reaction of ZrF<sub>4</sub> with N<sub>2</sub>H<sub>4</sub> to form Zr(NH<sub>2</sub>NH)F<sub>3</sub> and HF in the gas phase; transition-state theory with Eckart tunneling on ωB97M-V//ωB97X-D3(BJ) (remark: this method missed its lab check on rates); log₁₀ of the rate coefficient in cm³ molecule⁻¹ s⁻¹ at 100 °C in the high-pressure limit -18.9; log₁₀ of the rate coefficient in cm³ molecule⁻¹ s⁻¹ at 200 °C in the high-pressure limit -17.8; log₁₀ of the rate coefficient in cm³ molecule⁻¹ s⁻¹ at 300 °C in the high-pressure limit -17.0; log₁₀ of the rate coefficient in cm³ molecule⁻¹ s⁻¹ at 400 °C in the high-pressure limit -16.4
bare TiN(100), bis(cyclopentadienyl)dihydridomolybdenum adsorbed on a full inhibitor layer of bis(dimethylamino)dimethylsilane (bound by SiMe2(NMe2)2 → SiC4H12N* + C2H6N*; 1.1 per nm²), less one molecule per cell,, 1.78 nm² cell; optB88-vdW//r²SCAN+rVV10 (remark: not checked against measurements); molecular ΔE<sub>ads</sub> (negative for binding) -1.97 eV
rearranged form of α-cristobalite SiO2(101) with NH2, recoil ejection of H from the surface, outward normal impulse on an outermost hydrogen atom bound to 1 surface nitrogen atom, recoil energy 5.469 eV, one trajectory in a 1.63 nm² simulation cell at 0 K; r²SCAN molecular dynamics; hydrogen height increase Δh at 1.81 fs 0.53 Å; hydrogen height increase Δh at 4.56 fs 1.03 Å; hydrogen height increase Δh at 10.46 fs 1.57 Å; hydrogen height increase Δh at 17.38 fs 2.03 Å; hydrogen height increase Δh at 26.19 fs 2.56 Å
bare CoSi<sub>2</sub>(111) slab whose topmost trilayer is Si–Co–Si, Cl atom (bonded to In, and to Si of the surface; one of 2 alike) of intact adsorbed InCl3, θ = 0.91 nm⁻²; RPBE ΔSCF on r²SCAN+rVV10 geometries (remark: its lab check passed, but had no case like this; at best metastable, as a reacted form is lower); binding energy E<sub>b</sub> of the chlorine 2p3/2 level with respect to the Fermi energy after calibration to one experimental line 198.62 eV